DFT results

WAg2Se4 in I-42m | DFT (LDA) | mean electron effective mass: 1.16 m_e
Mo2SeTe3 in C2/m | rev-vdW-DF2 (remark: doubtful) | mean electron effective mass: 0.54 m_e